{"compound": "F⁻ + Rh(NH2)⁺ ion-pair channel of gas-phase RhF(NH2) under electron impact", "method": "PBE0-D3(BJ)//ωB97X-D3(BJ)", "remark": "not checked against measurements; a ground state's spin is unsure", "thermochemical threshold Eth(0 K) [eV]": 8.40}
{"compound": "gas-phase dissociative ionization e⁻ + ZrCpH → ZrCp⁺ + H + 2 e⁻", "method": "PBE0-D3(BJ)//ωB97X-D3(BJ)", "remark": "not checked against measurements", "thermochemical threshold Eth(0 K) [eV]": 8.47}
{"compound": "gas-phase dissociative ionization e⁻ + GeH3(iPr) → GeH3⁺ + iPr + 2 e⁻", "method": "PBE0-D3(BJ)//ωB97X-D3(BJ)", "remark": "not checked against measurements", "thermochemical threshold Eth(0 K) [eV]": 10.90}
{"compound": "electron-impact polar dissociation of LiCl gas to Cl⁻ + Li⁺", "method": "ωB97M-V//ωB97X-D3(BJ)", "remark": "not checked against measurements", "thermochemical threshold Eth(0 K) [eV]": 6.60}
{"compound": "gas-phase ion-pair formation e⁻ + iPr-fmd → (CH3)2CHNCNCH(CH3)2⁺ + H⁻ + e⁻", "system": "parent molecule: the neutral radical of the N,N'-diisopropylformamidinato ligand", "method": "CCSD(T)//ωB97X-D3(BJ)", "remark": "not checked against measurements", "thermochemical threshold Eth(0 K) [eV]": 9.16}
{"compound": "the gas-phase dissociative electron attachment e⁻ + Mo(PhEt)(CO) → Mo(PhEt)⁻ + CO", "system": "PhEt: ethylbenzene", "method": "r2SCAN-D4//ωB97X-D3(BJ)", "remark": "not checked against measurements", "thermochemical threshold Eth(0 K) [eV]": 1.84}
{"compound": "the gas-phase dissociative electron attachment e⁻ + GeH3(NEtMe) → GeH2(NEtMe) + H⁻", "method": "CCSD(T)//ωB97X-D3(BJ)", "remark": "not checked against measurements", "thermochemical threshold Eth(0 K) [eV]": 2.67}
{"compound": "electron-induced heterolysis SiO(OH) → SiO⁺ + OH⁻ in the gas phase", "method": "r2SCAN-D4//ωB97X-D3(BJ)", "remark": "not checked against measurements", "thermochemical threshold Eth(0 K) [eV]": 12.56}